First-principles data

* gas-phase negative ion formation via e⁻ + TiF2Cl2 → TiF2Cl + Cl⁻: r²SCAN-D4//ωB97X-D3(BJ) (remark: not checked against measurements) thermochemical threshold energy at 0 K 0.71 eV
* gas-phase dissociative electron attachment e⁻ + Ru(MeCp) → Ru + MeCp⁻: r²SCAN-D4//ωB97X-D3(BJ) (remark: not checked against measurements; an atom's spin-orbit lowering may be too small) thermochemical threshold energy at 0 K 1.57 eV